AFQMC run on CClN [Pmmn] finished: cohesive energy (E_coh) = 4.254 eV atom⁻¹